First-principles data

Compound  Symmetry  System  Functional  Result
strontium metaniobate(010)  C2/m, no. 12  outermost layer SrNb2O6, subsurface SrNb2O6  r2SCAN  vertical relaxation of surface niobium (negative towards the centre of the slab) -0.11 Å; vertical relaxation of surface strontium (negative towards the centre of the slab) -0.09 Å
β-Ga2Se3  Cc  -  r2SCAN  Ga–Se nearest-neighbor distance 2.34 Å